Q: What does scalar-relativistic r2SCAN give for a single gas-phase pair of neutral Sc and Mo atoms (lowest electronic state found)?
A: The highest occupied orbital energy (0.6 Å apart) is -3.71 eV, the highest occupied orbital energy (0.7 Å apart) is -3.58 eV, the highest occupied orbital energy (0.8 Å apart) is -3.60 eV, the highest occupied orbital energy (0.9 Å apart) is -4.56 eV, the highest occupied orbital energy (1 Å apart) is -5.15 eV and the highest occupied orbital energy (1.1 Å apart) is -4.89 eV.

Task: estimate the scalar-relativistic r2SCAN result for a single gas-phase pair of neutral O and Cd atoms (lowest electronic state found).
Answer: highest occupied orbital energy (0.5 Å apart) -6.60 eV, highest occupied orbital energy (0.6 Å apart) -6.50 eV, highest occupied orbital energy (0.7 Å apart) -6.36 eV, highest occupied orbital energy (0.8 Å apart) -6.30 eV, highest occupied orbital energy (0.9 Å apart) -6.41 eV and highest occupied orbital energy (1 Å apart) -6.53 eV

Task: estimate the scalar-relativistic r2SCAN result for a single gas-phase pair of neutral Si and Cl atoms (lowest electronic state found).
Answer: highest occupied orbital energy (0.9 Å apart) -2.43 eV, highest occupied orbital energy (1 Å apart) -2.41 eV, highest occupied orbital energy (1.1 Å apart) -2.44 eV, highest occupied orbital energy (1.2 Å apart) -2.54 eV, highest occupied orbital energy (1.3 Å apart) -2.71 eV and highest occupied orbital energy (1.4 Å apart) -2.92 eV

Q: What does scalar-relativistic r2SCAN give for a pair of neutral Zr atoms in vacuum (lowest electronic state found) (remark: the basis may hold a barely bound electron too tightly)?
A: The highest occupied orbital energy (0.35 Å apart) is -0.53 eV.

Q: What does scalar-relativistic r2SCAN give for a single gas-phase pair of neutral Ag and W atoms (lowest electronic state found)?
A: The highest occupied orbital energy (1.5 Å apart) is -4.26 eV, the highest occupied orbital energy (1.6 Å apart) is -4.27 eV, the highest occupied orbital energy (1.8 Å apart) is -4.40 eV, the highest occupied orbital energy (2 Å apart) is -4.44 eV, the highest occupied orbital energy (2.2 Å apart) is -4.45 eV and the highest occupied orbital energy (2.4 Å apart) is -4.49 eV.

Q: What does scalar-relativistic r2SCAN give for an isolated pair of neutral S and Mn atoms (lowest electronic state found)?
A: The highest occupied orbital energy (1.8 Å apart) is -5.31 eV.

Task: estimate the scalar-relativistic r2SCAN result for a single gas-phase pair of neutral Cs and W atoms (lowest electronic state found).
Answer: highest occupied orbital energy (1.5 Å apart) -3.62 eV, highest occupied orbital energy (1.6 Å apart) -3.13 eV, highest occupied orbital energy (1.8 Å apart) -3.02 eV, highest occupied orbital energy (2 Å apart) -3.17 eV, highest occupied orbital energy (2.2 Å apart) -3.51 eV and highest occupied orbital energy (2.4 Å apart) -3.22 eV

Task: estimate the scalar-relativistic r2SCAN result for a single gas-phase pair of neutral Hg and Bi atoms (lowest electronic state found).
Answer: highest occupied orbital energy (0.45 Å apart) -2.30 eV, highest occupied orbital energy (0.5 Å apart) -1.92 eV, highest occupied orbital energy (0.6 Å apart) -3.13 eV, highest occupied orbital energy (0.7 Å apart) -2.92 eV, highest occupied orbital energy (0.8 Å apart) -1.92 eV and highest occupied orbital energy (0.9 Å apart) -1.92 eV

Task: estimate the scalar-relativistic r2SCAN result for an isolated pair of neutral S and W atoms (lowest electronic state found).
Answer: highest occupied orbital energy (2 Å apart) -4.10 eV

Task: estimate the scalar-relativistic r2SCAN result for a single gas-phase pair of neutral Sc and Cs atoms (lowest electronic state found).
Answer: highest occupied orbital energy (0.25 Å apart) -5.01 eV, highest occupied orbital energy (0.3 Å apart) -4.99 eV, highest occupied orbital energy (0.35 Å apart) -5.02 eV, highest occupied orbital energy (0.4 Å apart) -5.18 eV, highest occupied orbital energy (0.45 Å apart) -3.56 eV and highest occupied orbital energy (0.5 Å apart) -2.96 eV

Task: estimate the scalar-relativistic r2SCAN result for a single gas-phase pair of neutral B and Tc atoms (lowest electronic state found).
Answer: highest occupied orbital energy (0.9 Å apart) -3.81 eV, highest occupied orbital energy (1 Å apart) -3.70 eV, highest occupied orbital energy (1.1 Å apart) -4.56 eV, highest occupied orbital energy (1.2 Å apart) -5.15 eV, highest occupied orbital energy (1.3 Å apart) -5.17 eV and highest occupied orbital energy (1.4 Å apart) -5.06 eV

Task: estimate the scalar-relativistic r2SCAN result for a single gas-phase pair of neutral N and Zn atoms (lowest electronic state found).
Answer: highest occupied orbital energy (0.125 Å apart) -3.82 eV, highest occupied orbital energy (0.15 Å apart) -5.12 eV, highest occupied orbital energy (0.2 Å apart) -4.85 eV, highest occupied orbital energy (0.25 Å apart) -4.20 eV, highest occupied orbital energy (0.3 Å apart) -3.76 eV and highest occupied orbital energy (0.35 Å apart) -4.06 eV

Task: estimate the scalar-relativistic r2SCAN result for an isolated pair of neutral Mn and I atoms (lowest electronic state found).
Answer: highest occupied orbital energy (1.3 Å apart) -4.72 eV, highest occupied orbital energy (1.4 Å apart) -5.15 eV, highest occupied orbital energy (1.5 Å apart) -4.85 eV, highest occupied orbital energy (1.6 Å apart) -4.58 eV, highest occupied orbital energy (1.8 Å apart) -4.22 eV and highest occupied orbital energy (2 Å apart) -4.14 eV

Q: What does scalar-relativistic r2SCAN give for a single gas-phase pair of neutral Rb and Tc atoms (lowest electronic state found)?
A: The highest occupied orbital energy (0.3 Å apart) is -4.49 eV, the highest occupied orbital energy (0.4 Å apart) is -1.18 eV, the highest occupied orbital energy (0.45 Å apart) is -5.60 eV, the highest occupied orbital energy (0.5 Å apart) is -6.32 eV, the highest occupied orbital energy (0.6 Å apart) is -5.87 eV and the highest occupied orbital energy (0.7 Å apart) is -6.08 eV.

Task: estimate the scalar-relativistic r2SCAN result for an isolated pair of neutral As and Rb atoms (lowest electronic state found).
Answer: highest occupied orbital energy (1.3 Å apart) -3.98 eV, highest occupied orbital energy (1.4 Å apart) -4.00 eV, highest occupied orbital energy (1.5 Å apart) -3.99 eV, highest occupied orbital energy (1.6 Å apart) -3.97 eV, highest occupied orbital energy (1.8 Å apart) -3.88 eV and highest occupied orbital energy (2 Å apart) -3.77 eV

Task: estimate the scalar-relativistic r2SCAN result for a single gas-phase pair of neutral H and W atoms (lowest electronic state found).
Answer: highest occupied orbital energy (0.07 Å apart) -4.77 eV, highest occupied orbital energy (0.1 Å apart) -4.79 eV, highest occupied orbital energy (0.125 Å apart) -4.78 eV, highest occupied orbital energy (0.15 Å apart) -4.75 eV, highest occupied orbital energy (0.2 Å apart) -4.73 eV and highest occupied orbital energy (0.25 Å apart) -4.71 eV

Q: What does scalar-relativistic r2SCAN give for an isolated pair of neutral F and Ga atoms (lowest electronic state found)?
A: The highest occupied orbital energy (0.15 Å apart) is -2.21 eV, the highest occupied orbital energy (0.2 Å apart) is -2.65 eV, the highest occupied orbital energy (0.25 Å apart) is -2.89 eV, the highest occupied orbital energy (0.3 Å apart) is -4.11 eV, the highest occupied orbital energy (0.35 Å apart) is -4.04 eV and the highest occupied orbital energy (0.4 Å apart) is -3.72 eV.

Q: What does scalar-relativistic r2SCAN give for an isolated pair of neutral Cl and Cu atoms (lowest electronic state found)?
A: The highest occupied orbital energy (1.1 Å apart) is -7.20 eV, the highest occupied orbital energy (1.2 Å apart) is -6.86 eV, the highest occupied orbital energy (1.3 Å apart) is -6.61 eV, the highest occupied orbital energy (1.4 Å apart) is -6.43 eV, the highest occupied orbital energy (1.5 Å apart) is -6.31 eV and the highest occupied orbital energy (1.6 Å apart) is -6.22 eV.

Task: estimate the scalar-relativistic r2SCAN result for a single gas-phase pair of neutral Rb and Te atoms (lowest electronic state found).
Answer: highest occupied orbital energy (0.7 Å apart) -3.90 eV, highest occupied orbital energy (0.8 Å apart) -3.28 eV, highest occupied orbital energy (0.9 Å apart) -3.01 eV, highest occupied orbital energy (1 Å apart) -2.74 eV, highest occupied orbital energy (1.1 Å apart) -2.42 eV and highest occupied orbital energy (1.2 Å apart) -2.09 eV

Task: estimate the scalar-relativistic r2SCAN result for a single gas-phase pair of neutral Y and Ru atoms (lowest electronic state found).
Answer: highest occupied orbital energy (0.3 Å apart) -2.63 eV, highest occupied orbital energy (0.35 Å apart) -2.67 eV, highest occupied orbital energy (0.4 Å apart) -2.36 eV, highest occupied orbital energy (0.45 Å apart) -2.47 eV, highest occupied orbital energy (0.5 Å apart) -3.05 eV and highest occupied orbital energy (0.6 Å apart) -2.46 eV

Q: What does scalar-relativistic r2SCAN give for a single gas-phase pair of neutral Pd and Xe atoms (lowest electronic state found)?
A: The highest occupied orbital energy (0.35 Å apart) is -5.21 eV, the highest occupied orbital energy (0.4 Å apart) is -5.19 eV, the highest occupied orbital energy (0.45 Å apart) is -5.26 eV, the highest occupied orbital energy (0.5 Å apart) is -4.49 eV, the highest occupied orbital energy (0.6 Å apart) is -4.63 eV and the highest occupied orbital energy (0.7 Å apart) is -2.95 eV.

Q: What does scalar-relativistic r2SCAN give for a single gas-phase pair of neutral Sc and Hf atoms (lowest electronic state found)?
A: The highest occupied orbital energy (0.7 Å apart) is -4.91 eV, the highest occupied orbital energy (0.8 Å apart) is -4.71 eV, the highest occupied orbital energy (0.9 Å apart) is -4.78 eV, the highest occupied orbital energy (1 Å apart) is -4.08 eV, the highest occupied orbital energy (1.1 Å apart) is -3.90 eV and the highest occupied orbital energy (1.2 Å apart) is -3.05 eV.

Task: estimate the scalar-relativistic r2SCAN result for a single gas-phase pair of neutral Li and Mo atoms (lowest electronic state found).
Answer: highest occupied orbital energy (0.8 Å apart) -5.05 eV, highest occupied orbital energy (0.9 Å apart) -4.88 eV, highest occupied orbital energy (1 Å apart) -4.70 eV, highest occupied orbital energy (1.1 Å apart) -3.51 eV, highest occupied orbital energy (1.2 Å apart) -3.56 eV and highest occupied orbital energy (1.3 Å apart) -3.59 eV

Q: What does scalar-relativistic r2SCAN give for a single gas-phase pair of neutral H and Ne atoms (lowest electronic state found)?
A: The highest occupied orbital energy (0.05 Å apart) is -3.04 eV, the highest occupied orbital energy (0.07 Å apart) is -3.01 eV, the highest occupied orbital energy (0.1 Å apart) is -2.99 eV, the highest occupied orbital energy (0.125 Å apart) is -2.98 eV, the highest occupied orbital energy (0.15 Å apart) is -2.98 eV and the highest occupied orbital energy (0.2 Å apart) is -2.99 eV.